First-principles data

Task: estimate the r2SCAN+SOC result for electrons in Li2MgBr4 in Cmmm.
Answer: S at carrier concentration 1e+18 cm⁻³ and T = 600 K -442 μV K⁻¹, S at carrier concentration 1e+19 cm⁻³ and T = 600 K -249 μV K⁻¹ and S at carrier concentration 1e+20 cm⁻³ and T = 600 K -91 μV K⁻¹

Q: What does r2SCAN+SOC give for negative charge carriers (e⁻) in ZnLu2O4 in C2/m?
A: The S at carrier concentration 1e+18 cm⁻³ and T = 600 K is -498 μV K⁻¹, the S at carrier concentration 1e+19 cm⁻³ and T = 600 K is -302 μV K⁻¹ and the S at carrier concentration 1e+20 cm⁻³ and T = 600 K is -128 μV K⁻¹.